DFT results

formula, case, method, remark, "Si 2p3/2 binding energy (referenced to the vacuum level of the adsorbate-free surface, calibrated to one measured line) [eV]", Si 2p3/2 CLS relative to the substrate component [eV]
pristine β-Si3N4(0001), "surface Si atom (bonded to 3 N, and to C of the adsorbate; 0.1 Å below the adsorbate-free surface's top heavy atom) beside reacted C2H6 (split into C2H5 (on Si) and H (on N)), 0.67 nm⁻² coverage", HSE06 ΔSCF on r2SCAN+rVV10 geometries, "its lab check passed, but had no case like this; the surface is metastable, as it has a lower form; other products may be lower", 105.92, -0.89
Si(100)-(2×1):Cl with Cl–Si–Si–Cl dimers, "surface Si atom (bonded to Cl and 3 Si, and to C of the adsorbate; 1.8 Å below the adsorbate-free surface's top heavy atom) beside intact adsorbed CH2, 0.85 nm⁻² coverage", HSE06 ΔSCF on r2SCAN+rVV10 geometries, "at best metastable, as a reacted form is lower", 105.78, 0.71